Calculated properties

At the r2SCAN+rVV10 level, triclinic C18H26F12HgN2P2S2 [P-1, #2] shows an effective mass of holes in a direction inclined at 6° to [110] of 3.2 m_0 and an effective mass of holes in a direction inclined at 25° to [1−10] of 21 m_0.

According to r2SCAN+U, monoclinic CoPO4 [P21, #4] has a m*_h,b of 3.8 m_0, an effective mass of holes in a direction inclined at 2° to [101] of 7.9 m_0 and an effective mass of holes in a direction inclined at 2° to [10−1] of 42 m_0.

At the r2SCAN+rVV10 level, monoclinic KZnPdCl6 [C2, #5] shows an a-axis hole mass m_h,a of 3.3 m_0 and a m*_h,b of 15 m_0.

At the DFT-r2SCAN level, orthorhombic TlZnP3O9 [Pbcm, #57] shows an a-axis hole mass m_h,a of 5.8 m_0, a m*_h,b of 6.1 m_0 and a m_h* along c of 8.1 m_0.

According to r2SCAN+rVV10, monoclinic Tl3Sm2TbS6 [C2/m, #12] has an effective hole mass along the ab-plane normal of 0.21 m_0, a m*_h,b of 0.55 m_0 and an a-axis hole mass m_h,a of 0.55 m_0.

At the r2SCAN+rVV10 level, monoclinic Li3ErY2Te6 [C2/m, #12] shows an effective hole mass along the ab-plane normal of 0.34 m_0, a m*_h,b of 0.93 m_0 and an a-axis hole mass m_h,a of 0.95 m_0.

According to r2SCAN+rVV10, monoclinic C10H19Cl2N5O2 [P21, #4] has an a-axis hole mass m_h,a of 8.6 m_0 and a m*_h,b of 25 m_0.

At the r2SCAN+rVV10 level, monoclinic InVTe2O8 [P21/c, #14] shows a m_h at 3° to [100] of 5.5 m_0, a hole eff. mass (3° from ab-plane normal) of 7.7 m_0 and a m*_h,b of 10 m_0.

At the DFT-r2SCAN level, SrMgAsF [P4/nmm] shows an ab-plane hole mass of 0.47 m_0.

According to r2SCAN+rVV10, PbSiSe3 [C2/m] has a m*_h,b of 0.60 m_0, a hole effective mass perpendicular to the bc plane of 1.3 m_0 and a m_h* along c of 3.3 m_0.

At the r2SCAN+rVV10 level, triclinic C26H28Cl2CuN4O8 [P-1, #2] shows a m*_h,b of 3.5 m_0.

According to r2SCAN+rVV10, trigonal Nb3PoBr7 [P3m1, #156] has an ab-plane hole mass of 14 m_0 and a m_h* along c of 5.2 m_0.

At the r2SCAN+rVV10 level, cotunnite-type BaI2 shows a m*_h,b of 1.3 m_0, an a-axis hole mass m_h,a of 1.3 m_0 and a m_h* along c of 3.3 m_0.

According to r2SCAN+U, rhombohedral CdMoF6 [R-3, #148] has an ab-plane hole mass of 8.0 m_0 and a m_h* along c of 10 m_0.

At the r2SCAN+rVV10 level, monoclinic N3SO2F [Cc, #9] shows a m_h at 8° to [100] of 4.1 m_0 and a hole eff. mass (8° from ab-plane normal) of 31 m_0.

According to r2SCAN+rVV10, C12H10Cl2HgN4O2 [P2/c] has a m_h at 4° to [100] of 5.7 m_0 and a m*_h,b of 7.8 m_0.